DFT results

compound; space group; case; method; remark; result
monoclinic ZrO2; P21/c; Cl on O's site next to interstitial F, charge +1, spin 1/2, on the O site with 3 Zr at a mean 2.09 Å, about C1 symmetry; HSE06; this charge is never the stable one; "net spin on all the Cl atoms 0.24 electrons; net spin on all the F atoms 0.01 electrons; net spin on all the O atoms 0.77 electrons; net spin on all the Zr atoms -0.02 electrons"
β-Ga2O3; C2/m; Cl on O's site next to Fe on Ga's site, charge +1, spin 5/2, on the O site with 3 Ga at a mean 1.91 Å and the Ga site with 6 O at a mean 2.00 Å, about C1 symmetry; PBEsol on HSE06 geometries; -; "net spin on all the Cl atoms 0.08 electrons; net spin on all the Fe atoms 4.01 electrons; net spin on all the Ga atoms 0.06 electrons; net spin on all the O atoms 0.85 electrons"